| compound | symmetry | system | method | remark | result |
|---|---|---|---|---|---|
| SrCaZn2Cl8 | I-4 | - | GGA-PBEsol | - | volume 24 A^3/atom |
| Hf3V2In | Cmmm | - | HISS | - | D(E) averaged from about 0.2 eV below to about 0.2 eV above E_F 0.243 states/eV per atom; DOS spin polarization near E_F -66.60 %; highest spin magnetic moment among all atomic sites 2.545 μ_B |
| Fe2Co3Ge | P-3m1 | -2% uniaxial deformation along [0001] | r²SCAN | - | volume 11 A^3/atom |
| NaLaIn2Cl6 | R3 | - | GGA-PBEsol | doubtful: two programs disagree under PBEsol | CBM effective mass 9.33 m_e |
| HfPd2In | Fm-3m | - | DFT-LDA | - | D(E) averaged from about 0.2 eV below to about 0.2 eV above E_F 0.573 states/eV per atom; Fermi velocity averaged over the Fermi surface 4.581 10⁵ m/s |
| Zr6Cr3Ir2Pt | Cmmm | - | r²SCAN | - | lowest q = 0 optical phonon frequency ν_opt (minus sign if imaginary) 60.42 cm⁻¹ |
| MnPt2Ni2 | C2/m | - | GGA-PBEsol | not the ground state | magnetic moment per atom 1.0 μB per atom |
| 1T-SiTe2 | - | under biaxial strain of -1.2% in the (0001) plane | rVV10 | doubtful | D(E) averaged from about 0.2 eV below to about 0.2 eV above E_F 0.511 states/eV per atom; Fermi velocity averaged over the Fermi surface 5.468 10⁵ m/s |
| Sc4Zn3CdSn4 | Imm2 | - | GGA-PBEsol | - | D(E) averaged from about 0.4 eV below to about 0.4 eV above E_F 0.431 states/eV per atom |
| Mg2PbI6 | C2/m | - | DFT-LDA | - | calculated minimum direct band gap 2.883 eV |
| PdPt2In3 | P-3m1 | - | r²SCAN | - | D(E) averaged from about 0.4 eV below to about 0.4 eV above E_F 0.322 states/eV per atom; maximum zone-centre vibrational frequency of the computational cell 154.3 cm⁻¹; PdIn–PtIn mixing energy (Pm-3m endmembers as reference) -23.30 meV atom⁻¹ |
| AlSbAs2 | Cm | - | GGA-PBEsol | - | ΔH_f -0.1 eV atom⁻¹ |
| SrSiAs2 | I-42d | - | r²SCAN | - | unit-cell parameter a 7.098 Å; unit cell dimension c 8.084 Å; D_calc 4.331 g/cc; mean nearest-neighbour distance 2.547 Å; average distance from As to its 2 nearest neighbors 2.349 Å |
| SrIrAs | P6_3/mmc | - | r²SCAN | - | ρλ figure of merit for c-axis transport 60.31 10⁻¹⁶ Ω m² |
| Zn6S2TeSe3 | P1 | - | r²SCAN | - | static dielectric constant 10 |
| Ba2CdB2O6 | C2/m | - | G0W0+BSE | - | refractive index at 589 nm including excitonic effects 1.876 |